First-principles data

According to rev-vdW-DF2, atomic I adsorbed on Si-terminated NiSi2(111) precovered with 1.7 PF3 per nm² (1.15 nm² cell) (remark: this method missed its lab check on clean surfaces; an adsorbed state may be short-lived) has an E$_{ads}$ (negative if bound) of -2.62 eV and a ΔE$_{ads}$ relative to the clean surface (positive = weaker adsorption) of -0.10 eV.
At the r²SCAN level, an In atom (neighbours O at 2.07, 2.11, 2.12, 2.15 and 2.17 Å; nearest metal In at 3.24 Å; 4.57 Å from the defect) at an O vacancy holding one H (charge 0; as H on metal; the missing O was bonded to 2 In, 1 Ga and 1 Zn; nearest metals Zn at 1.7 Å, Ga at 1.9 Å, In at 2.3 Å, In at 2.6 Å and In at 3.9 Å) in amorphous InGaZnO4 of low density (5.24 g/cm³) (remark: not checked against measurements; a learned potential made the glass; this method's Ga and In couplings were 30 to 70% too small in two measured radicals; the isotropic part lacks core polarization; this form is never the stable one in HSE06) shows a Fermi contact term for ¹¹⁵In of 98.0 MHz, a weakest principal hyperfine coupling to the indium-115 nucleus of 96.0 MHz, a ¹¹⁵In hyperfine coupling tensor principal component (intermediate in magnitude) of 96.0 MHz and a ¹¹⁵In A-tensor principal value (largest by absolute value) of 102 MHz.
At the B3LYP-D4/C-PCM level, the first intermediate in the aqueous oxidation of the Si-As bond of SiH2(OH)-AsH2 (a cluster model of arsenic-doped silicon) by H2O2 with F⁻ (3 further explicit waters, etchant at 1 mol/L, its parts already together, multistep oxidation; at this point: adduct) shows a length of the Si–As bond to the leaving group of 2.607 Å, a length of the new Si-F bond of 1.731 Å and an entering group–reaction centre–leaving group bond angle of 175 deg.
According to GGA-PBEsol, NiSi$_{2}$(111) (Si-terminated)/WC-type TaN(0001) (Ta-terminated) CSL interface with Al in place of Ni (one solute atom per 0.88 nm², matched at 7:12 surface cells, rotated by 10.9°, TaN strained by -1% and -1%) (remark: the same calculation in r2SCAN missed its lab check; an idealized interface, with no sites tried inside the TaN; the conductor would break within itself first) has a ΔW$_{sep}$ per solute atom (Rice-Wang), solute on the TaN fracture surface, negative for embrittlement of 0.64 eV.
According to r²SCAN+rVV10, the band of the O-H stretch of weakly hydrogen-bonded OH bonded to Si (one mode per cell) at the reacting site after the step O-SiMe3* + GaMe3 → O-GaMe2* + SiMe4 (earlier: SiMe3(NMe2) binds at O-H and loses NMe2 as HNMe2) on alpha-cristobalite SiO$_{2}$ (101) surface carrying 4.9 × 10¹⁴ single silanols/cm² (1.6 nm² cell) (remark: not checked against measurements; the product may have lower forms) has an integrated IR absorption intensity per cell, polarised along the surface normal of 12 km/mol.
At the r²SCAN + Landauer transport level, W substituting for Cu at the Σ5 (310)[001] symmetric tilt grain boundary in θ-CuAl2 (1.1 solute atoms per nm²) (remark: this method missed its lab check on pure metals' clean boundaries; may include another fault beside the boundary; may not be converged) shows a solute-induced increase in specific grain boundary resistance of 0.382 fΩ m², an AR of 0.884 fΩ m², an electron reflection coefficient R (mean) of 45.0 % and a G/A (Landauer) of 0.5091 ×10¹⁵ S/m².
According to rev-vdW-DF2, the reaction Si3H8* → SiH3SiHSiH3* + H* on Si-terminated C54-TiSi2(111) precovered with 3.9 (Cp) per nm² (1.82 nm² cell) (remark: the layer has a lower arrangement that the search missed; the surface itself rearranges; the layer rearranges into a higher form than its reference, and a lower one may exist; the barrier may be too low, as DFT didn't follow the whole path) has a d$_{TS}$(Si-H), breaking bond of 1.93 Å, an imaginary frequency of the transition state (magnitude, rigid slab) of 107 1/cm, a net QTAIM charge on the adsorbate in the transition state of -0.42 e and a zero-point energy contribution to the forward activation barrier of -0.07 eV.
According to harmonic transition-state theory on optB88-vdW//rev-vdW-DF2, the dissociation of adsorbed SiH$_{2}$I to adsorbed SiH$_{2}$ and I on Sc/Si-terminated ScSi(010) (unit cell with c < a < b) (remark: the same calculation in rev-vdW-DF2 missed its lab check on barriers) has a log10 k$_{b}$ (s⁻¹ per site, unit coverages) at 300 °C of 5.2.